| Formula | Space group | Case | Functional | ε(0) |
|---|---|---|---|---|
| α-C3Mg2 | - | biaxial ε∥ = -2.4%, (001) plane | PBEsol | 10.3 |
| AlGaS2Te | Cc | - | r2SCAN | 7.9 |
| Al2InN4Sc | P2/m | - | PBEsol | 32.4 |
| Al2GaN5Sc2 | I-4m2 | - | r2SCAN | 10.6 |